Simulation summary

Calculations on hafnium tin oxide (HfSnO4) (Pnc2) with OFR2 (remark: doubtful: it includes the strain energy of another functional's geometry) yield a mixing energy relative to SnO2 and HfO2 in the Pbcn structure of 14.23 meV/atom.